Computed values

1. Cl7TiTl3 (space group Cm): r²SCAN with spin–orbit coupling valence-band spin splitting Δ_v 5 meV, magnitude of the conduction-band spin splitting 0.00 meV
2. F5GaIn2 (space group I4mm): r²SCAN with spin–orbit coupling valence-band spin splitting Δ_v 1 meV, magnitude of the conduction-band spin splitting 0.00 meV, conduction-band spin-splitting coefficient α 0.06 eV Å
3. C5H11Cl3GaN (space group P-1): r²SCAN with spin–orbit coupling valence-band spin splitting Δ_v 0.00 meV, k-linear spin-splitting coefficient of the valence band 0.00 eV Å, magnitude of the conduction-band spin splitting 0.00 meV, conduction-band spin-splitting coefficient α 0.00 eV Å
4. Ca2GaScTe5 (space group Cmc2_1): r²SCAN with spin–orbit coupling valence-band spin splitting Δ_v 0.00 meV, k-linear spin-splitting coefficient of the valence band 0.09 eV Å, magnitude of the conduction-band spin splitting 4 meV, conduction-band spin-splitting coefficient α 0.35 eV Å